Simulation summary

r2SCAN+rVV10 run on Ge1 Sc2 Se1 (I4₁/amd) finished: shear elastic modulus = 56 GPa, E = 138 GPa